AgZnAl2 (C2/m, #12) by r²SCAN -> ωp 8.57 eV, rms band velocity at the Fermi level 12.5 ×10⁵ m/s, resistivity–mean free path product (ρλ) 8.74 ×10⁻¹⁶ Ω m², minimum plasma frequency 6.96 eV, plasma frequency along the direction where it is highest 9.34 eV, product of resistivity and electron mean free path along the most favourable axis 7.49 ×10⁻¹⁶ Ω m²
LaPt4Sn2 (I4/mcm) by r²SCAN -> ωp 3.85 eV, rms band velocity at the Fermi level 6.17 ×10⁵ m/s, resistivity–mean free path product (ρλ) 21.3 ×10⁻¹⁶ Ω m², minimum plasma frequency 3.56 eV, plasma frequency along the direction where it is highest 4.36 eV, product of resistivity and electron mean free path along the most favourable axis 15.9 ×10⁻¹⁶ Ω m²
La5Ga5Al2 (C2/m, #12) by r²SCAN -> ωp 2.84 eV, rms band velocity at the Fermi level 3.74 ×10⁵ m/s, resistivity–mean free path product (ρλ) 23.8 ×10⁻¹⁶ Ω m², minimum plasma frequency 2.24 eV, plasma frequency along the direction where it is highest 3.56 eV, product of resistivity and electron mean free path along the most favourable axis 15.1 ×10⁻¹⁶ Ω m²
AgSnNb2S4 (P-3m1, #164) by r²SCAN -> ωp 3.41 eV, rms band velocity at the Fermi level 6.31 ×10⁵ m/s, resistivity–mean free path product (ρλ) 32.1 ×10⁻¹⁶ Ω m², minimum plasma frequency 1.65 eV, plasma frequency along the direction where it is highest 4.01 eV, product of resistivity and electron mean free path along the most favourable axis 24.2 ×10⁻¹⁶ Ω m²
Sc3Hf5As8 (R-3m, #166) by r²SCAN -> ωp 4.74 eV, rms band velocity at the Fermi level 6.58 ×10⁵ m/s, resistivity–mean free path product (ρλ) 15.3 ×10⁻¹⁶ Ω m², minimum plasma frequency 4.57 eV, plasma frequency along the direction where it is highest 4.82 eV, product of resistivity and electron mean free path along the most favourable axis 14.9 ×10⁻¹⁶ Ω m²
Mg2Cu2Ge (C2/c, #15) by r²SCAN -> ωp 4.94 eV, rms band velocity at the Fermi level 7.82 ×10⁵ m/s, resistivity–mean free path product (ρλ) 16.6 ×10⁻¹⁶ Ω m², minimum plasma frequency 3.87 eV, plasma frequency along the direction where it is highest 5.56 eV, product of resistivity and electron mean free path along the most favourable axis 13.1 ×10⁻¹⁶ Ω m²
Ag6InBi (P-6m2, #187) by r²SCAN -> ωp 5.55 eV, rms band velocity at the Fermi level 9.01 ×10⁵ m/s, resistivity–mean free path product (ρλ) 15.6 ×10⁻¹⁶ Ω m², minimum plasma frequency 5.45 eV, plasma frequency along the direction where it is highest 5.77 eV, product of resistivity and electron mean free path along the most favourable axis 13.9 ×10⁻¹⁶ Ω m²
Sc3Ge7 (Cmmm, #65) by r²SCAN -> ωp 4.60 eV, rms band velocity at the Fermi level 6.87 ×10⁵ m/s, resistivity–mean free path product (ρλ) 17.3 ×10⁻¹⁶ Ω m², minimum plasma frequency 3.13 eV, plasma frequency along the direction where it is highest 5.46 eV, product of resistivity and electron mean free path along the most favourable axis 12.9 ×10⁻¹⁶ Ω m²